crystal & system & theory & remark & shortest adsorbate–surface Cl–In distance [Å] & max. Cl-In bond length (adsorbate-substrate) [Å] & height relative to the topmost heavy atom of the surface before adsorption [Å] \\
\hline
In$_{2}$O$_{3}$(111) (bixbyite, clean surface) & Cl atom (bonded to 2 In of the surface) of reacted TiCl4 (split into Cl3Ti (on In and O) and Cl (on In)), areal coverage of 0.56 per square nanometer & r²SCAN+rVV10 & other products may be lower & 2.63 & 2.65 & 0.9 \\